- RuHfK<sub>2</sub>O<sub>6</sub> (Fm-3m, cubic): MACE-MPA-0 (machine-learned potential) heat of formation -2.09 eV/atom
- Fe<sub>2</sub>Pb<sub>3</sub>O<sub>4</sub>Cl<sub>2</sub> (I4/mmm, tetragonal): r2SCAN+rVV10 heat of formation -1.27 eV/atom
- Ge<sub>3</sub>In<sub>2</sub>Te<sub>6</sub> (R-3m, rhombohedral): rev-vdW-DF2 heat of formation -0.16 eV/atom
- Ga4AsBi3 (R3m): optB88-vdW (remark: doubtful: it includes the strain energy of another functional's geometry) heat of formation -0.03 eV/atom
- Sn<sub>4</sub>C<sub>2</sub>AsSe (P-6m2, hexagonal): r2SCAN+rVV10 heat of formation 0.58 eV/atom
- In<sub>3</sub>Ag<sub>4</sub> (I4/mmm, tetragonal): DFT (r2SCAN) heat of formation -0.02 eV/atom
- Ti<sub>2</sub>SiBiTe<sub>2</sub> (P-4m2, tetragonal): optB88-vdW heat of formation -0.31 eV/atom
- Cr4AgZnO8 (F-43m): hybrid DFT (HSE06) heat of formation -1.87 eV/atom
- Mg6InAl (P4/mmm): hybrid DFT (HSE06) (remark: doubtful: it includes the strain energy of another functional's geometry) heat of formation -0.05 eV/atom
- Ru<sub>5</sub>Ta<sub>4</sub> (I4/mmm, tetragonal): optB86b-vdW (remark: doubtful: it includes the strain energy of another functional's geometry) heat of formation -0.24 eV/atom
- NiFe<sub>2</sub>Mn (P4/mmm, tetragonal): OFR2 (remark: doubtful: it includes the strain energy of another functional's geometry) heat of formation 0.03 eV/atom
- Nb2Zr2CN3 (R-3m): DFT (r2SCAN) heat of formation -1.36 eV/atom
- Co<sub>5</sub>Ir<sub>3</sub> (Pmm2, orthorhombic): MACE-MPA-0 (machine-learned potential) heat of formation 0.03 eV/atom
- RhSnF<sub>6</sub> (R-3, rhombohedral): DFT (LDA) (remark: doubtful: it includes the strain energy of another functional's geometry) heat of formation -2.03 eV/atom
- RuMoSi (Pnma, orthorhombic): PET-OMat-S (machine-learned potential) heat of formation -0.39 eV/atom
- FeCaRbCsH<sub>6</sub> (P3m1, trigonal): hybrid DFT (HSE06) heat of formation -0.24 eV/atom
- Pt<sub>2</sub>Mo<sub>2</sub>Se<sub>7</sub>Te (P3m1, trigonal): r2SCAN+rVV10 (remark: doubtful: it includes the strain energy of another functional's geometry) heat of formation -0.37 eV/atom
- Pb<sub>2</sub>Cs<sub>2</sub>STe<sub>2</sub> (C2/m, monoclinic): SCAN (remark: doubtful: it includes the strain energy of another functional's geometry) heat of formation -0.81 eV/atom
- TiPt<sub>3</sub>TeSe<sub>7</sub> (Cm, monoclinic): BEEF-vdW (remark: doubtful: it relaxed to a cell whose proportions differ from the given one's by over 8%) heat of formation -0.48 eV/atom
- Ag<sub>2</sub>GeS<sub>3</sub> (P1, triclinic): WC (remark: doubtful: it includes the strain energy of another functional's geometry) heat of formation -0.10 eV/atom [measured: Ag2GeS3 (Cmc21): formation enthalpy -198 kJ/mol (298 K, EMF)]
- Al<sub>2</sub>STe<sub>2</sub> (C2/m, monoclinic): r2SCAN+D3(BJ) heat of formation -0.75 eV/atom
- Pt6FeCo5 (Immm): MACE-MPA-0 (machine-learned potential) heat of formation 0.01 eV/atom
- Sn<sub>4</sub>PtNiFe<sub>2</sub>Ta<sub>4</sub> (I-4, tetragonal): AM05 heat of formation -0.30 eV/atom
- Al<sub>4</sub>Ni<sub>2</sub>CoMn (P4/mmm, tetragonal): r2SCAN-L (remark: doubtful: it includes the strain energy of another functional's geometry) heat of formation -0.53 eV/atom
- Pb2HgTe2Cl2 (C2/m): DFT (r2SCAN) heat of formation -0.67 eV/atom
- Ta<sub>5</sub>PbC<sub>3</sub>Ge<sub>3</sub> (P3m1, trigonal): DFT (r2SCAN) heat of formation 0.18 eV/atom
- CaPdS2O (Cmcm): DFT (r2SCAN) heat of formation -1.05 eV/atom
- C<sub>7</sub>H<sub>3</sub>F<sub>2</sub>P (P2<sub>1</sub>/m, monoclinic): r2SCAN+D4 heat of formation -0.17 eV/atom
- TaTi<sub>4</sub>Ge<sub>5</sub> (P4/mmm, tetragonal): DFT (LDA) heat of formation -0.40 eV/atom
- C<sub>6</sub>H<sub>8</sub>FNSe<sub>2</sub> (P4<sub>1</sub>, tetragonal): DFT (LDA) (remark: doubtful: it includes the strain energy of another functional's geometry) heat of formation -0.12 eV/atom
- InMn<sub>2</sub>N (P6<sub>3</sub>/mmc, hexagonal): DFT-PBEsol (remark: not the ground state) heat of formation -0.18 eV/atom
- Al<sub>3</sub>InBAs<sub>5</sub> (R3m, rhombohedral): hybrid DFT (HSE06) (remark: doubtful: it includes the strain energy of another functional's geometry) heat of formation -0.30 eV/atom